Computed values

Task: estimate the r2SCAN meta-GGA result for GeTe (R3m) (polar rhombohedral structure, in uniaxial strain normal to (11-20), lateral lattice held) (remark: past the first instability in r2SCAN).
Answer: Ge-Te bond length (most elongated bond of this type) under a tensile strain of 6% 3.418 Å, Ge-Te bond length (most elongated bond of this type) under a tensile strain of 9% 3.479 Å, Ge-Te bond length (most elongated bond of this type) under a tensile strain of 12% 3.546 Å, Ge-Te bond length (most elongated bond of this type) under a tensile strain of 15% 3.615 Å, Ge-Te bond length (most elongated bond of this type) under a tensile strain of 18% 3.688 Å and Ge-Te bond length (most elongated bond of this type) under a tensile strain of 21% 3.758 Å